Compound; Space group; System; Functional; Remark; Result; lab value
beta-CsBiS2 (001) surface; No. 14; 10.8 Å thick film; DFT-r2SCAN; -; surface energy per unit area 0.2 J/m^2; -
CaZrO3 (010) surface; No. 63; 10.3 Å thick film; DFT-HSE06; -; electron affinity 1.2 eV; -
chalcopyrite-type ZnSiP2; -; Mg substituting for Si (Mg(Si)), 1/10 substitution; DFT-HSE06; -; "calculated largest gap near E_F 1.977 eV; calculated HOMO-LUMO energy gap ΔE_HL 0.000 eV"; undoped ZnSiP2 (I-42d): band gap = 2.08 eV (300 K, pseudodirect, reflectance spectra)
Fe4NiAl5; P4/mmm; Au substituting for Ni, 1 in 4; DFT-r2SCAN; doubtful; substitutional energy -1.2 eV; -
Ru2CoNi (11-20) surface; No. 166; 7.8 Å thick film; DFT-r2SCAN; -; total magnetic moment per atom 1.0 μ_B/atom; -
Ta2NiAl3; No. 166; Au substituting for Ni (Au(Ni)), 1/4 substitution; DFT-r2SCAN; -; electronic density of states near the Fermi level (within about 0.4 eV) 0.437 states/eV per atom; -
Li2RaGeSe4 (100) surface; No. 121; 3.5 Å thick film; N12-SX; -; electron affinity 3.3 eV; -
LiVSe2 (11-20) surface; No. 160; 13.4 Å thick film; SCAN+rVV10; doubtful: it includes the strain energy of another functional's geometry; surface energy per unit area 0.9 J/m^2; -
NiTi2O5; No. 63; -; DFT-r2SCAN; -; ΔE_f -2.8 eV per atom; -
Li2ZnSiS4 (100) surface; No. 82; 11.1 Å thick film; HISS; doubtful: it includes the strain energy of another functional's geometry; surface energy per unit area 0.6 J/m^2; -
WTiMo2Se7S; No. 1; two solute atoms near each other; PET-MAD-S 1.6 (machine-learned potential); doubtful: it includes the strain energy of another functional's geometry; binding energy E_b of the defect pair (negative for attraction) 0.017 eV; -
Mn3CoSi4; No. 146; Zn substituting for Co (Zn(Co)), 1/4 substitution; PBEsol+DMFT; -; "maximum dynamically screened moment of a d shell in the paramagnetic state 0.692 μ_B; maximum instantaneous local moment of a d shell 1.988 μ_B"; -
Ta4AlSi; I422; (100) surface, 12.4 Å film; r2SCAN+SOC; -; WF 3.8 eV; -
RbHg2InTe4; I222; (010) surface, 13.2 Å film; mTASK; -; calculated band gap 2.7 eV; -
ZnCdHgO3; No. 12; -; DFT-PBEsol; -; elastic Debye temperature θ_D 200.0 K; -
HfTaSe3Te; No. 156; -; vdW-DF2; -; electronic density of states near the Fermi level (within about 0.4 eV) 0.386 states/eV per atom; -
La2NiGa10 (101) surface; No. 139; 8.5 Å thick film; DFT-PBEsol; -; electronic density of states near the Fermi level (within about 0.2 eV) 0.403 states/eV per atom; -
PuOsB4; No. 65; -; HSE12s; not the ground state; total magnetic moment per atom 0.8 μ_B/atom; -
SrGaSiH; No. 156; Sn substituting for Ga (Sn(Ga)), 1/9 substitution; WC; doubtful: it includes the strain energy of another functional's geometry; substitutional energy 1.2 eV; -
AlSeO4F; No. 2; neutral F vacancy (V(F)), 28 atoms/cell; DFT-HSE06; doubtful: the cell, or its vacuum, may be too small for this result; maximum host-atom displacement Δr_max 0.589 Å; -
TaNb2Si4Ge2; No. 1; -; DFT-r2SCAN; -; "electronic density of states near the Fermi level (within about 0.4 eV) 0.295 states/eV per atom; Hill-averaged shear modulus G_H 140.9 GPa; Young's modulus (Voigt–Reuss–Hill average) 334.2 GPa; formation energy referenced to the C222 phases of TaNb2Ge6 and TaNb2Si6 20.21 meV per atom; Hill-averaged Poisson ratio 0.186; longitudinal acoustic velocity (polycrystalline average) 6.905 km s⁻¹"; -
Mo2SSeTe2; No. 6; -; DFT (LDA); -; "calculated largest gap near E_F 0.620 eV; calculated HOMO-LUMO energy gap ΔE_HL 0.620 eV"; -
TiAl2; I4/mmm; neutral Ti-on-Al antisite, 27-atom cell; DFT-r2SCAN; -; electronic density of states near the Fermi level (within about 0.4 eV) 0.582 states/eV per atom; -
Mg5TiIr6; No. 71; -; PET-OMAD-S (machine-learned potential); -; bulk modulus B 164 GPa; -